silicon vacancy in free-standing single-layer MoSi2N4 / HSE06 hybrid DFT (remark: such sites, shapes and spins missed their lab check) / total spin magnetization for charge state -1: 1 μ_B